{"formula": "MgCd3SeTe3", "sg": "No. 6", "xc": "TASK", "hole mass (harmonic mean over directions) [m_e]": 0.345}
{"formula": "MgLa2HfO6", "sg": "R3", "xc": "DFT-r2SCAN", "remark": "doubtful", "hole mass (harmonic mean over directions) [m_e]": 1.101}